Computed values

Within r2SCAN+rVV10, a freestanding (001)-oriented Hf0.5Zr0.5O2 thin film 6 cation layers thick, cut from the ferroelectric orthorhombic Pca2_1 phase (c polar axis, Hf and Zr ordered in alternate planes, 1×2 lateral cell, 2 pairs of OH⁻ (positive face) and H⁺ (negative face), 2 La at Hf sites plus 1 O vacancy per 53 Å² cell, dopants in the surface cation layer of the positive face) (remark: this method missed its lab check; includes a lasting rearrangement of the host; includes a rearrangement of a face with the dopants in the middle) is found to have a segregation energy E_seg relative to the centre of the film (negative if favourable) of -0.975 eV per La.
Within r2SCAN+rVV10, an isolated slab with 6 metal-atom layers built from bulk P21/c ZrO2 in the (-111) orientation (bare, with 1 La-for-Zr and 1 F-for-O substitutions per 44 Å² cell in the outermost cation layer) (remark: this method missed its lab check) is found to have a segregation energy E_seg relative to the centre of the film (negative if favourable) of -2.375 eV per La.